First-principles data

the product complex of the gas-phase abstraction Ir(Me-amd)(CO)2 + O → Ir(CH3NC(CH2)NCH3)(CO)2 + OH (triplet; Me-amd: N,N'-dimethylacetamidinate) was studied in ωB97X-D3(BJ), where its relative entropy at 298 K and 1 bar (vs. separated reactants) equals -128.0 J/(mol K), its r(Ir–O) for the extra bond linking the two reactants equals 2.12 angstrom, its Mayer bond order (MBO) of the additional Ir–O bond linking the reactants equals 0.72, its Hirshfeld fragment charge (first reactant) equals 0.40 e and its α minus β electron population on the first reactant's atoms equals 1.76.
the reactant-side complex (gas-phase ligand exchange, WH2Cl3 + AlH3 → WH3Cl2 + AlH2Cl) (doublet) was studied in ωB97X-D3(BJ) (remark: a structure keeps a stray imaginary mode), where its relative entropy at 298 K and 1 bar (vs. separated reactants) equals -161.8 J/(mol K).
Within ωB97X-D3(BJ), the product complex for the gas-phase ligand-exchange reaction Al(CH3)2Cl + SiH2I2 → Al(CH3)ClI + SiH2ICH3 (singlet) is found to have a relative entropy at 298 K and 1 bar (vs. separated reactants) of -172.5 J/(mol K), a r(Al–I) for the extra bond linking the two reactants of 2.76 angstrom, a Mayer bond order (MBO) of the additional Al–I bond linking the reactants of 0.46 and a Hirshfeld fragment charge (first reactant) of -0.10 e.
the reactant complex of the gas-phase oxidative addition IrCp(CO) + Cl2 → IrCpCl2(CO) (triplet) was studied in ωB97X-D3(BJ), where its relative entropy at 298 K and 1 bar (vs. separated reactants) equals -112.5 J/(mol K), its Hirshfeld fragment charge (first reactant) equals -0.03 e and its α minus β electron population on the first reactant's atoms equals 1.94.
Within ωB97X-D3(BJ), the gas-phase adduct of Ta(CH3O)3(NH2)2 with NH3 preceding protonolysis to Ta(CH3O)2(NH2)3 and CH3OH (singlet) is found to have a relative entropy at 298 K and 1 bar (vs. separated reactants) of -140.7 J/(mol K) and a Hirshfeld fragment charge (first reactant) of -0.24 e.